DFT results

Compound, Functional, Result
orthorhombic Cr3C2(001)/hexagonal WC(10-10) interface, r2SCAN+rVV10, work of separation 5.91 J/m^2; minimum atom–atom distance between film and substrate 1.87 Å; ΔΦ (Cr3C2 relative to WC) -0.844 eV
GaSb/In0.8125Al0.1875As0.8125Sb0.1875 on GaSb(001), HSE06 + SOC, Ec(In0.8125Al0.1875As0.8125Sb0.1875) - Ec(GaSb) -0.637 eV; Ev(GaSb) - Ev(In0.8125Al0.1875As0.8125Sb0.1875) 0.499 eV; calculated Eg(GaSb) 0.589 eV; calculated Eg(In0.8125Al0.1875As0.8125Sb0.1875) 0.451 eV
"cubic BaF2(111)/B1 MgO(100) interface, coincidence cell 2", r2SCAN+rVV10, work of separation 0.416 J/m^2; minimum atom–atom distance between film and substrate 2.06 Å; dipole potential step across the interface -0.683 eV
"rhombohedral ZnSnF6(01-12)/tetragonal MgF2(100), coincidence cell 2", r2SCAN+rVV10 with HSE06 band edges, Ev(ZnSnF6) - Ev(MgF2) 0.695 eV; Ec(ZnSnF6) - Ec(MgF2) -2.61 eV